Computed values

crystal	space group	system	method	remark	result
tetragonal CuGa3P2S2	P-4m2, tetragonal	-	SOGGA11	-	cell volume per atom 19.6 A^3/atom
KLiS	P4/nmm	(100) surface, 12.8 Å film	LDA	-	IP 4.20 eV
BaIrAs2	-	slab model of the (001) surface, slab thickness of about 11 Å, indexed in the ordered cell, Ir atoms nearest the surface replaced with Ru	HISS	-	N(E) within ~0.2 eV of E_F 0.288 states/eV per atom
TaW3Se5Te3	P3m1	neutral Se interstitial, 48-atom cell, from the pure elements	HSE06	doubtful: it includes the strain energy of another functional's geometry	formation enthalpy 3.40 eV
monoclinic In3Ga2P3Sb2(0 1 0) surface	Cm, monoclinic	8.4-Å-thick slab	r2SCAN+D4	doubtful: it includes the strain energy of another functional's geometry	specific surface energy 0.65 J/m²
rhombohedral Sc8As3PSe4	R-3m, rhombohedral	-	PBEsol	-	cell volume per atom 19.6 A^3/atom
monoclinic HfSbS4	C2/m, monoclinic	freestanding sheet, 2L	LDA	-	N(E) within ~0.2 eV of E_F 0.311 states/eV per atom
Co2HfSi2	I4/mmm	Li substituting for Hf, 1 in 5	vdW-DF-C09	-	N(E) within ~0.4 eV of E_F 0.517 states/eV per atom